Simulation summary

DFT (PBE) predicts that hexagonal WSi2 has an E − E(MoSi2-type) of 67.35 meV/atom.